First-principles data

Compound & Symmetry & Method & Density of states within about 0.2 eV of the Fermi level [states/eV per atom] \\
\hline
Nb2TiSiC4 & P3m1, no. 156 & HSEsol+SOC & 0.309 \\
TaWIrPt5 & Amm2, no. 38 & DFT (LDA) & 0.660 \\